Within GGA-PBEsol, a neutral Hf-site vacancy in ordered Hf₀.₅Ti₀.₅O₂ (space group P2₁) (24-atom supercell, referenced to the pure elements) (remark: doubtful: the run may have ended in a false, metastable or unconverged electronic or spin state) is found to have an energy of formation of 16.03 eV.
Within GGA-PBEsol, the (100) surface of PtPdSi2 (space group Pmn21) (7.1 Å film) is found to have a vacuum work function of 4.88 eV.